Crystal  Space group  System  Functional  Remark  Result
Pb₃BrI₅  P3m1  substitutional Te impurity at the I site (Te_I) (site 1 of 5), 1/20 substitution  rVV10  -  substitution energy E_sub 2.10 eV
RuPd₄AlI₂  I4/mmm  freestanding sheet, 1-layer slab  PBE+D3(BJ)  -  cleavage energy 0.49 J/m²
MoReS₃Te  P3m1  neutral Re self-interstitial (Reᵢ), 24-atom cell, chemical potentials of the pure elements  SevenNet-0 (machine-learned potential)  doubtful: it includes the strain energy of another functional's geometry  ΔEf 1.90 eV
FeSi-type CoGe  -  (001) surface plane, 6.9 Å thick  PBE  doubtful  γ_surf 1.25 J/m²
La₂O₃  C2/m  substitutional Ba impurity at the La site (Ba_La), biaxial ε∥ = -4.5% on (112̄0), 16.7% Ba  PBEsol  -  total spin magnetic moment of the cell 1 μ_B; highest spin magnetic moment among all atomic sites 0.481 μ_B
CoNiB₂  Amm2  (010) surface plane, 5.8 Å thick  LDA  -  electronic DOS in a window of about ±0.2 eV centered on the Fermi energy 0.688 states/eV per atom
TaW  Cmmm  (100) surface plane, 11.3 Å thick  PBE  -  work function 4.02 eV
Ti2SiGe  P-6m2  neutral Ge vacancy, 36-atom cell  PBEsol  -  mean outward displacement of first-shell atoms from the defect site -0.148 Å; maximum host-atom displacement Δr_max 0.194 Å